Formula & Symmetry & Method & Formation energy [eV per atom] \\
\hline
Cu4AsO8 & R3m & r²SCAN & -0.7 \\
K2AgCuF6 (potassium silver copper fluoride) & Fm-3m & HSE06 & -2.1 \\